{"formula": "C₈H₄N₂", "sg": "P2₁/c, #14", "case": "at 1 GPa", "xc": "HSE06+BSE", "ground-state direct-exciton binding energy [eV]": 1.070, "E_opt (first bright exciton) [eV]": 3.077, "RI at 589 nm (incl. excitons)": 1.999}
{"formula": "CSe₂", "sg": "Pa3̄, #205", "case": "at 1.5 GPa", "xc": "G0W0+BSE", "ground-state direct-exciton binding energy [eV]": 1.169, "E_opt (first bright exciton) [eV]": 2.873, "RI at 589 nm (incl. excitons)": 2.303}
{"formula": "Cs2ThCl6", "sg": "Fm-3m", "xc": "HSE06+BSE", "remark": "doubtful", "ground-state direct-exciton binding energy [eV]": 2.126, "E_opt (first bright exciton) [eV]": 4.799, "RI at 589 nm (incl. excitons)": 1.772}
{"formula": "montroydite (HgO)", "sg": "Pnma, #62", "case": "-0.8% strain applied along the [010] axis", "xc": "HSE06+BSE", "ground-state direct-exciton binding energy [eV]": 0.400}
{"formula": "F₆MgMnRb₂", "sg": "P4/mmm, #123", "case": "(001) biaxial strain, ε_∥ = +1.5%, ε_⊥ = 0", "xc": "HSE06+BSE", "remark": "not the ground state", "ground-state direct-exciton binding energy [eV]": 2.062, "RI at 589 nm (incl. excitons)": 1.466}
{"formula": "CdF₆MgRb₂", "sg": "Fm3̄m, #225", "case": "-1% biaxial strain parallel to (001)", "xc": "HSE06+BSE", "ground-state direct-exciton binding energy [eV]": 1.669, "E_opt (first bright exciton) [eV]": 6.103, "RI at 589 nm (incl. excitons)": 1.556}
{"formula": "BaSrCl4", "sg": "P4/mmm", "xc": "G0W0+BSE", "ground-state direct-exciton binding energy [eV]": 0.957, "RI at 589 nm (incl. excitons)": 1.714}
{"formula": "Sc2VAsO8", "sg": "Amm2", "case": "on the lattice of Sc2NbVO8", "xc": "HSE06+BSE", "ground-state direct-exciton binding energy [eV]": 1.329, "E_opt (first bright exciton) [eV]": 3.674, "RI at 589 nm (incl. excitons)": 2.076}
{"formula": "C8H6BrN", "sg": "P-1", "xc": "HSE06+BSE", "ground-state direct-exciton binding energy [eV]": 1.588, "E_opt (first bright exciton) [eV]": 3.008, "RI at 589 nm (incl. excitons)": 1.883}
{"formula": "α-quartz GeO₂", "sg": "P3₁21, #152", "xc": "HSE06+BSE", "ground-state direct-exciton binding energy [eV]": 0.817, "E_opt (first bright exciton) [eV]": 4.808, "RI at 589 nm (incl. excitons)": 1.800, "experimental value": "refractive index 1.735 (quartz)"}
{"formula": "C₄H₁₂F₄O₂Se₂Sn₂", "sg": "P1̄, #2", "case": "at 2 GPa", "xc": "HSE06+BSE", "ground-state direct-exciton binding energy [eV]": 1.212, "E_opt (first bright exciton) [eV]": 3.639, "RI at 589 nm (incl. excitons)": 2.039}
{"formula": "C₈H₆Br₄", "sg": "P1̄, #2", "xc": "HSE06+BSE", "ground-state direct-exciton binding energy [eV]": 1.432, "E_opt (first bright exciton) [eV]": 2.818, "RI at 589 nm (incl. excitons)": 1.980}